Computed values

With RPBE at r2SCAN's lattice, we obtain for Fe on Ga's site next to S on N's site in wurtzite GaN in P63mc (charge +1, C3v symmetry) a mean S–Ga distance (defect S to 3 Ga neighbours) of 2.255 Å.